Simulation summary

Compound	Case	Method	Remark	Result
threefold-coordinated Ge atom with one dangling bond and three Ge neighbours, near the interface between GeO2 and Ge(001)	1.5 Å into the Ge from interface 2, total charge 0, reaction: Ge• + H2O → Ge-OH + H	r2SCAN + harmonic transition-state theory	one path at one site in one model; more than one step, with one saddle converged; only H's modes are counted; no tunnelling; not checked against measurements	kH/kD for the forward reaction at 125 °C 8.9; kH/kD for the forward reaction at 400 °C 3.4
O vacancy near the o-Hf0.5Zr0.5O2(100)/a-Al2O3 interface	0.1 Å into the orthorhombic Hf0.5Zr0.5O2 from interface 2, total charge +1, reaction: H in the O vacancy → the vacancy + H on a nearby anion	r2SCAN + harmonic transition-state theory	one path at one site in one model; the reactants have a lower arrangement; only H's modes are counted, with one too many at the saddle; no tunnelling; not checked against measurements	kH/kD for the forward reaction at 125 °C 1.0; kH/kD for the forward reaction at 400 °C 1.0
an O vacancy near the interface of Al2SiO5 on GaN(0001)	3.0 Å into the amorphous Al2SiO5 from interface 1, the Ga face, (0001), of GaN against Al2SiO5, total charge +1, reaction: H in the O vacancy → the vacancy + H on a nearby anion	r2SCAN + harmonic transition-state theory	one path at one site in one model; only H's modes are counted; no tunnelling; not checked against measurements	kH/kD for the forward reaction at 125 °C 1.9; kH/kD for the forward reaction at 400 °C 1.6
Si dangling bond (three Si back-bonds) near the interface of SiO2 on Si0.75Ge0.25(001) coherently strained to Si	0.8 Å into the Si0.75Ge0.25 from interface 2, total charge 0, reaction: Si-H + NH3 → Si-NH2 + H2	r2SCAN + harmonic transition-state theory	one path at one site in one model; only H's modes are counted; no tunnelling; not checked against measurements	kH/kD for the forward reaction at 125 °C 5.0; kH/kD for the forward reaction at 400 °C 2.8; reverse-rate isotope ratio, H over D, at T = 125 °C 2.4; reverse-rate isotope ratio, H over D, at T = 400 °C 2.1
nitrogen dangling bond with two N–Si back bonds near the interface between SiO2 and Si3N4	2.8 Å into the amorphous Si3N4 from interface 2, total charge 0, reaction: N-H → bare N + H on a nearby anion	r2SCAN + harmonic transition-state theory	one path at one site in one model; only H's modes are counted; no tunnelling; not checked against measurements	kH/kD for the forward reaction at 125 °C 3.8; kH/kD for the forward reaction at 400 °C 2.4
an O vacancy near the interface of SiO2 on Si(001) (model 3)	5.7 Å into the amorphous SiO2 from interface 1, total charge +1, reaction: Si-H-Si → Si-Si + H on a nearby anion	r2SCAN + harmonic transition-state theory	one path at one site in one model; only H's modes are counted; no tunnelling; not checked against measurements	kH/kD for the forward reaction at 125 °C 1.6; kH/kD for the forward reaction at 400 °C 1.5; reverse-rate isotope ratio, H over D, at T = 125 °C 3.4; reverse-rate isotope ratio, H over D, at T = 400 °C 2.1
near-interfacial V_O in Si0.75Ge0.25(001)/SiO2/HfO2 (Si0.75Ge0.25 pseudomorphic to Si)	0.7 Å into the amorphous SiO2 from interface 1, the upper (001) face of Si0.75Ge0.25 against SiO2, total charge 0, reaction: Si-Si + HF → Si-F + H-Si	r2SCAN + harmonic transition-state theory	one path at one site in one model; only H's modes are counted; no tunnelling; not checked against measurements	kH/kD for the forward reaction at 125 °C 4.7; kH/kD for the forward reaction at 400 °C 2.6
an As dangling bond (backed by one As, one Ga and one In) near the interface of Al2O3 on As-terminated In0.5Ga0.5As(001)	1.3 Å into the In0.5Ga0.5As from interface 1, the upper As-terminated (001) face of In0.5Ga0.5As against Al2O3, total charge 0, reaction: As-H + NH3 → As-NH2 + H2	r2SCAN + harmonic transition-state theory	one path at one site in one model; may include a change elsewhere in the stack; only H's modes are counted, with one too many at the saddle; no tunnelling; not checked against measurements	kH/kD for the forward reaction at 125 °C 1.6; kH/kD for the forward reaction at 400 °C 1.3; reverse-rate isotope ratio, H over D, at T = 125 °C 0.7; reverse-rate isotope ratio, H over D, at T = 400 °C 1.0
O vacancy near the o-HfO2(100)/a-SiO2 interface	1.8 Å into the orthorhombic HfO2 from interface 1, total charge 0, reaction: the O vacancy + H2 → 2 H on its cations	r2SCAN + harmonic transition-state theory	one path at one site in one model; an end point may not be fully relaxed; more than one step, with one saddle converged; only H's modes are counted; no tunnelling; not checked against measurements	kH/kD for the forward reaction at 125 °C 2.3; kH/kD for the forward reaction at 400 °C 2.2
V_O near the a-Al2O3/a-SiO2 interface	0.9 Å into the amorphous SiO2 from interface 1, total charge 0, reaction: Si-Si + HF → Si-F + H-Si	r2SCAN + harmonic transition-state theory	one path at one site in one model; only H's modes are counted; no tunnelling; not checked against measurements	kH/kD for the forward reaction at 125 °C 3.8; kH/kD for the forward reaction at 400 °C 2.4; reverse-rate isotope ratio, H over D, at T = 125 °C 2.6; reverse-rate isotope ratio, H over D, at T = 400 °C 1.9
oxygen vacancy (V_O) close to the interface of indium-terminated InP(001) with Al2O3	1.1 Å into the amorphous Al2O3 from interface 1, the upper cation-terminated (001) face of InP against Al2O3, total charge +1, reaction: H in the O vacancy → the vacancy + H on a nearby anion	r2SCAN + harmonic transition-state theory	one path at one site in one model; only H's modes are counted, with one too many at the saddle; no tunnelling; not checked against measurements	kH/kD for the forward reaction at 125 °C 0.3; kH/kD for the forward reaction at 400 °C 0.6
V_O near the a-SiO2/β-Ga2O3(-201) interface	1.7 Å into the β-Ga2O3 from interface 1, total charge +1, reaction: H in the O vacancy → the vacancy + H on a nearby anion	r2SCAN + harmonic transition-state theory	one path at one site in one model; only H's modes are counted; no tunnelling; not checked against measurements	kH/kD for the forward reaction at 125 °C 1.9; kH/kD for the forward reaction at 400 °C 1.6; reverse-rate isotope ratio, H over D, at T = 125 °C 4.2; reverse-rate isotope ratio, H over D, at T = 400 °C 2.4
Ge dangling bond backed by two Ge atoms and one Si atom near the interface of SiO2 on Si0.25Ge0.75(001) at its own lattice constant	0.5 Å into the Si0.25Ge0.75 from interface 2, total charge 0, reaction: Ge• + NH3 → Ge-NH2 + H	r2SCAN + harmonic transition-state theory	one path at one site in one model; the bonds that change differ from those named; the released atom ends up bonded, not free; the reactants have a lower arrangement; only H's modes are counted; no tunnelling; not checked against measurements	kH/kD for the forward reaction at 125 °C 5.8; kH/kD for the forward reaction at 400 °C 2.8
a regular Ge-O bond near the interface of HfO2 on Ge(001)	0.0 Å into the Ge from interface 1, the upper (001) face of Ge against HfO2, total charge 0, reaction: Ge-O + H2 → Ge-H + H-O	r2SCAN + harmonic transition-state theory	one path at one site in one model; the bonds that change differ from those named; an end point may not be fully relaxed; only H's modes are counted; no tunnelling; not checked against measurements	kH/kD for the forward reaction at 125 °C 2.4; kH/kD for the forward reaction at 400 °C 2.1; reverse-rate isotope ratio, H over D, at T = 125 °C 3.8; reverse-rate isotope ratio, H over D, at T = 400 °C 2.4
threefold-coordinated Ga atom with one dangling bond and three N neighbours, near the interface between HfO2 and GaN(0001)	0.7 Å into the GaN from interface 1, the Ga face, (0001), of GaN against HfO2, total charge 0, reaction: Ga• + HF → Ga-F + H	r2SCAN + harmonic transition-state theory	one path at one site in one model; the released atom ends up bonded, not free; only H's modes are counted, with one too many at the saddle; no tunnelling; not checked against measurements	kH/kD for the forward reaction at 125 °C 2.2; kH/kD for the forward reaction at 400 °C 1.4
regular O atom near the interface of SiO2 on 4H-SiC(1-100)	1.1 Å into the amorphous SiO2 from interface 1, total charge +1, reaction: H in a bond of the channel → H on the interface's O	r2SCAN + harmonic transition-state theory	one path at one site in one model; only H's modes are counted; no tunnelling; not checked against measurements	kH/kD for the forward reaction at 125 °C 2.7; kH/kD for the forward reaction at 400 °C 1.9; reverse-rate isotope ratio, H over D, at T = 125 °C 3.4; reverse-rate isotope ratio, H over D, at T = 400 °C 2.1
threefold-coordinated Si atom with one dangling bond and three Si neighbours, near the interface between HfO2 and Si(001)	0.6 Å into the Si from interface 1, the upper (001) face of Si against HfO2, total charge 0, reaction: Si-H + H2O → Si-OH + H2	r2SCAN + harmonic transition-state theory	one path at one site in one model; only H's modes are counted; no tunnelling; not checked against measurements	kH/kD for the forward reaction at 125 °C 3.5; kH/kD for the forward reaction at 400 °C 2.2; reverse-rate isotope ratio, H over D, at T = 125 °C 1.8; reverse-rate isotope ratio, H over D, at T = 400 °C 1.8
O vacancy near the interface of HfO2/SiO2 on Si(001) (model 2)	2.6 Å into the amorphous SiO2 from interface 1, the upper (001) face of Si against SiO2, total charge 0, reaction: Si-Si + H2O → Si-OH + H-Si	r2SCAN + harmonic transition-state theory	one path at one site in one model; may include a change elsewhere in the stack; only H's modes are counted, with one too many at the saddle; no tunnelling; not checked against measurements	kH/kD for the forward reaction at 125 °C 1.1; kH/kD for the forward reaction at 400 °C 1.1; reverse-rate isotope ratio, H over D, at T = 125 °C 0.6; reverse-rate isotope ratio, H over D, at T = 400 °C 0.8